DFT results

Task: estimate the PBEsol result for the (100) surface of HfTiO4 (space group Pmma) (3.9 Å film).
Answer: calculated direct band gap 2.993 eV

Q: What does PBEsol+D3(BJ) give for a (110)-oriented surface of chalcopyrite CaGeN2 (7.7 Å slab)?
A: The calculated direct band gap is 2.029 eV.

Q: What does HSE06@PBE give for a (100)-oriented surface of Bi2OSe2 (space group No. 129) (4.0 Å slab)?
A: The calculated direct band gap is 1.872 eV.

Task: estimate the HSE06@PBE result for a (100)-oriented surface of BaCdFSb (space group No. 129) (6.8 Å slab).
Answer: calculated direct band gap 0.965 eV